Simulation summary

We ran DFT-PBEsol on Pt2Pd4In (C2/m, monoclinic) and found that its elastic Debye temperature is 281.9 K. When YNiAu (P21/c, monoclinic) is calculated with DFT-PBEsol, the elastic Debye temperature is 236.3 K. We ran DFT-PBEsol on Sc2In3N5 (R3m, rhombohedral) and found that its elastic Debye temperature is 394.7 K. We ran DFT-PBEsol on LuHOSe (P21/m, monoclinic) and found that its elastic Debye temperature is 266.7 K. When Sc3PTe (P21/m, monoclinic) is calculated with DFT-PBEsol, the elastic Debye temperature is 369.6 K. When Fe3Ni2Cu (C2, monoclinic) is calculated with PET-OMat-S (machine-learned potential), the elastic Debye temperature is 394.1 K. We ran DFT-PBEsol on YAl2InN4 (C2/m, monoclinic) and found that its elastic Debye temperature is 671.9 K. We ran MACE-MPA-0 (machine-learned potential) on V2Ga3Si (Fdd2, orthorhombic) and found that its elastic Debye temperature is 385.9 K. When Ge5Te6 (C2/m, monoclinic) is calculated with DFT-PBEsol, the elastic Debye temperature is 191.1 K. We ran DFT-PBEsol on CoCu2Al4 (Cm, monoclinic) and found that its elastic Debye temperature is 392.8 K. When Ba2Pt2In (C2/c) is calculated with DFT-PBEsol, the elastic Debye temperature is 172.8 K. When RbScTe2 (R-3m) is calculated with DFT-PBEsol, the elastic Debye temperature is 205.2 K. When CaTi2In4 (I4/mmm, tetragonal) is calculated with DFT-HSE06, the elastic Debye temperature is 303.7 K. We ran PET-OMat-S+D3(BJ) (machine-learned potential) on InGaAl3Sb5 (Cm, monoclinic) and found that its elastic Debye temperature is 246.5 K. When Co3PdFe (Cmcm) is calculated with EAM (force field), the elastic Debye temperature is 338.8 K. When MgCr5Te3Se5 (Cm, monoclinic) is calculated with SevenNet-0 (machine-learned potential), the elastic Debye temperature is 252.2 K. When PtNiCu2 (P4mm, tetragonal) is calculated with DFT-r2SCAN (remark: doubtful), the elastic Debye temperature is 325.8 K. When Ag7Au2Cu (Pm) is calculated with PET-OMat-S (machine-learned potential), the elastic Debye temperature is 171.8 K. We ran DFT-PBEsol on Pd8GaTe2 (P-1, triclinic) (remark: doubtful: it relaxed to a cell whose proportions differ from the given one's by over 8%) and found that its elastic Debye temperature is 219.4 K. We ran DFT-PBEsol on Hf3SiN (Cmcm, orthorhombic) and found that its elastic Debye temperature is 392.6 K. When La6Co2N (C2/m, monoclinic) is calculated with DFT-PBEsol, the elastic Debye temperature is 132.2 K. When Ca3MgTi4O12 (Pm, monoclinic) is calculated with MACE-MPA-0 (machine-learned potential), the elastic Debye temperature is 648.6 K. When Ir2CoGe4 (C2/m, monoclinic) is calculated with DFT-PBEsol, the elastic Debye temperature is 288.6 K. We ran DFT-PBEsol on La2RhSe (R-3m, rhombohedral) and found that its elastic Debye temperature is 229.1 K.